First-principles data

Co6PdNi (space group Pm), under biaxial strain of -3% in the (001) plane
functional: DFT-PBEsol
remark: doubtful
energy relative to the unstrained cell: 34.25 meV/atom